Crystal & Space group & Theory & Result \\
\hline
SnPuCsCl$_{6}$ & P312 & r2SCAN+U & field gradient Vzz (Cs) -1.89 ×10²¹ V/m²; field gradient's asymmetry (Cs) 0.69; quadrupole coupling size (Cs) 0.157 MHz; highest NQR line (Cs) 0.032 MHz; field gradient Vzz (Sn) 1.16 ×10²¹ V/m²; field gradient's asymmetry (Sn) 0.13 \\
GaLa$_{2}$Te & P4/mmm & r2SCAN+rVV10 & field gradient Vzz (Ga) -2.84 ×10²¹ V/m²; field gradient's asymmetry (Ga) 0.00; quadrupole coupling size (Ga) 11.8 MHz; highest NQR line (Ga) 5.88 MHz; field gradient Vzz (Te) -3.09 ×10²¹ V/m²; field gradient's asymmetry (Te) 0.00 \\
MgIrB & P-6m2 & DFT (r2SCAN) & field gradient Vzz (Mg) -0.88 ×10²¹ V/m²; field gradient's asymmetry (Mg) 0.00; quadrupole coupling size (Mg) 4.24 MHz; highest NQR line (Mg) 1.27 MHz; field gradient Vzz (B) 2.02 ×10²¹ V/m²; field gradient's asymmetry (B) 0.00 \\
BiLa$_{2}$Tl$_{3}$Se$_{6}$ & C2/m & r2SCAN+rVV10 & field gradient Vzz (La) 3.69 ×10²¹ V/m²; field gradient's asymmetry (La) 0.13; quadrupole coupling size (La) 18.4 MHz; highest NQR line (La) 3.93 MHz; field gradient Vzz (Bi) -7.81 ×10²¹ V/m²; field gradient's asymmetry (Bi) 0.27 \\
U$_{2}$ScRb$_{3}$Se$_{6}$ & C2/m & r2SCAN+rVV10 & field gradient Vzz (Sc) 0.106 ×10²¹ V/m²; field gradient's asymmetry (Sc) 0.95; quadrupole coupling size (Sc) 0.565 MHz; highest NQR line (Sc) 0.109 MHz \\
GdKSiTe$_{4}$ & P2$_{1}$ & r2SCAN+rVV10 & field gradient Vzz (K) 0.75 ×10²¹ V/m²; field gradient's asymmetry (K) 0.29; quadrupole coupling size (K) 1.09 MHz; highest NQR line (K) 0.554 MHz; field gradient Vzz (Gd) -6.02 ×10²¹ V/m²; field gradient's asymmetry (Gd) 0.40 \\
Zr2Zn2Ga & C2/m & DFT (r2SCAN) & field gradient Vzz (Ga) 5.03 ×10²¹ V/m²; field gradient's asymmetry (Ga) 0.34; quadrupole coupling size (Ga) 20.8 MHz; highest NQR line (Ga) 10.6 MHz \\
Ra6EuCl2F12 & P-6 & DFT (r2SCAN) & field gradient Vzz (Eu) 12.1 ×10²¹ V/m²; field gradient's asymmetry (Eu) 0.00; quadrupole coupling size (Eu) 265 MHz; highest NQR line (Eu) 79.5 MHz \\